zirconium orthosilicate (ZrSiO₄) (#141), defect pair of Al at the Si position and H at an interstitial site (Al_Si–Hᵢ), lowest-energy configuration for each charge state; HSEsol (remark: the supercell may bias an open shell's anisotropy; not checked against measurements); ∂E^f/∂ε_biax, (001) plane, tensile ε > 0, q = +1, EF = VBM: -65 meV/%; strain derivative of the defect formation energy for uniaxial stress along [100] (tensile strain positive), charge state +1, EF at the VBM, minimum over defect orientations: -32 meV/%; strain coefficient of the formation energy (tension positive) for uniaxial loading along [100] with free lateral relaxation, most positive over orientations, charge +1, Fermi level at EV: -30 meV/%
excess oxygen atom in a-Hf₄₁Si₁₁N₄₈, mean across supercells; r2SCAN on a learned potential's geometries (remark: an unconverged hop may be higher; a learned potential made the glass); mean jump length a along the easiest percolation path: 1.6 Å
otherwise clean Si(001)-2×1 with a top layer of Ge, reaction AsH* → As* + H* (decomposition of an adsorbed fragment; the group's H moves to a surface Ge atom that is two bonds from its site) bridging the two atoms of one dimer (Ge and Ge), simulation cell of area 2.36 nm²; transition-state theory on RPBE//r2SCAN+rVV10 (remark: r2SCAN+rVV10 missed its lab check on barriers; the path was followed in a higher electronic state); decadic logarithm of the unimolecular rate constant in s⁻¹ for barrier crossing at 400 °C: 6.3; decadic logarithm of the unimolecular rate constant in s⁻¹ for barrier crossing at 600 °C: 7.9; decadic logarithm of the unimolecular rate constant in s⁻¹ for barrier crossing at 800 °C: 8.8; decadic logarithm of the unimolecular rate constant in s⁻¹ for barrier crossing at 1000 °C: 9.5
Ga on Ru's site in amorphous Ru80P20, mean over sites; r²SCAN (remark: this method missed its lab check; a learned potential made the glass; some hops end in hardly any well; sites were chosen for an easy hop of the host's atom); activation energy of the vacancy hop relative to that of Ru itself (difference in barriers minus vacancy binding): -0.81 eV